Simulation summary

According to PBEsol on HSE06 geometries, a B-on-N antisite in c-BN (charge +1, spin 1/2, about Cs symmetry, nucleus: B with 4 N at 1.55 to 1.57 Å, 4.0 Å from the atom with the most spin, mean of 2 alike) (remark: the ground state is unsure) has an isotropic component of the boron-11 hyperfine interaction of 5.98 MHz, a dipolar hyperfine coupling T of ¹¹B (A∥ = a_iso + 2T) of 1.81 MHz, a CQ(¹¹B) of 0.28 MHz and a net unpaired spin inside the atomic Voronoi polyhedron of 0.012 electrons.